Simulation summary

formula  symmetry  system  method  remark  result
AuGaS2  R-3m  O on the S site, 1 out of 14  r2SCAN  -  substitution energy -0.8 eV
CdSnHg2Se4  Pmn21  (010) surface, 15.0 Å film  r2SCAN  -  electron affinity 3.7 eV
WAl  Fd-3m  -  HSE06  doubtful: it includes the strain energy of another functional's geometry  formation energy 0.0 eV per atom
Pt3Se4  R-3m  -  HSE03  -  density of states within about 0.4 eV of the Fermi level 0.281 states/eV per atom
Ca3LaTi4O12  Pm  N on the O site (site 4 of 8), 1 out of 24  N12  -  density of states within about 0.4 eV of the Fermi level 0.179 states/eV per atom
V3Cu2  I4/mmm  (001) surface, 20.6 Å film  PBEsol  -  density of states within about 0.2 eV of the Fermi level 0.868 states/eV per atom
BaIr2Ga3  Cmcm  Al on the Ga site (6-fold site), 1 out of 12  PBEsol  -  substitution energy -0.4 eV
Pb6SnS3Se4  P1  neutral Pb vacancy (site 2 of 6), calculated in a cell of 28 atoms  HSE06  -  theoretical widest gap near the Fermi level 0.784 eV; theoretical gap between filled and empty levels 0.784 eV
Zr4Sb2AsP  P-3m1  neutral Sb vacancy, calculated in a cell of 32 atoms  r2SCAN+SOC  -  density of states within about 0.4 eV of the Fermi level 0.392 states/eV per atom
Tl2LiMnH6  P-3m1  -  r2SCAN  -  formation energy 0.1 eV per atom
(11-20) SnGe4Se2Te3 surface  R3m  6.2 Å slab  r2SCAN  doubtful: the cell's symmetry or starting geometry may have kept it from a lower structure  electron affinity 4.3 eV
Mg3CrN4  C2/m  -  HSE06  -  mean distance from Cr to its 4 nearest neighbours 1.728 Å
WFeCo2  P4/mmm  Mo on the W site, 1 out of 8  MS-PBEl  -  density of states within about 0.4 eV of the Fermi level 0.649 states/eV per atom
HfSn2S2Se4  C2/m  sheet, 2 layers  r2SCAN  -  ionization energy 6.2 eV
IrCo2  P-6m2  -  r2SCAN  not the ground state; doubtful  elastic constant C44 102.3 GPa; Poisson's ratio (Hill average) 0.319; longitudinal speed of sound in a polycrystal 5.381 km/s; transverse speed of sound in a polycrystal 2.776 km/s; elastic Debye temperature 401.1 K
Y3AlInN5  Imm2  -  rev-vdW-DF2  doubtful: it includes the strain energy of another functional's geometry  formation energy -1.2 eV per atom
(0001) MgPd6Ga8 surface  R-3  10.3 Å slab  HSE06  -  theoretical band gap 0.0 eV
Na2Tl3Br5  -  (100) thin film, about 13 Å thick, orientation given in the ordered crystal's axes, with silver in place of the outermost thallium  HSE12+SOC  -  theoretical band gap 3.8 eV
FeCoPd6  P4/mmm  Ir on the Co site, 1 out of 4  mBEEF  -  density of states within about 0.4 eV of the Fermi level 0.835 states/eV per atom; spin polarisation near the Fermi level -43.66 %; net spin moment of the cell 28.96 μB; largest spin moment on one atom 3.549 μB
InAl2B2As5  R3m  (11-20) surface, 7.6 Å film  PBEsol  -  electron affinity 4.4 eV
(001) Sc3Te2Se2 surface  C2/m  13.6 Å slab  HISS  -  theoretical band gap 0.0 eV
sulvanite-type Cu3VTe4  -  W on the vanadium site, 1 out of 4  r2SCAN+D3(BJ)  -  substitution energy 2.0 eV
BaZnAl3  I4mm  neutral Al interstitial, calculated in a cell of 45 atoms  PBEsol  -  density of states within about 0.4 eV of the Fermi level 0.324 states/eV per atom
Ta2Pt9Ag  P4/mmm  neutral Pt vacancy (site 3 of 4), 24-atom supercell, referenced to the pure elements  r2SCAN-L  doubtful: it includes the strain energy of another functional's geometry  formation energy 1.5 eV